DFT results

[r2SCAN+D3(BJ)-ATM] Y3ScO6 (R3) (remark: doubtful): hole mass (harmonic mean over directions) = 2.511 m_e
[DFT (PBEsol)] CaF6Ti (Fm-3m), (001)-plane biaxial strain: +1% (remark: doubtful): hole mass (harmonic mean over directions) = 4.783 m_e